Simulation summary

| Crystal | Space group | Functional | Result |
|---|---|---|---|
| PbS2O7 | C2/c | DFT (PBE) | formation energy -1.3 eV/atom |
| Ni6Si2As | P-62m | r2SCAN meta-GGA | volume 11 Å³/atom |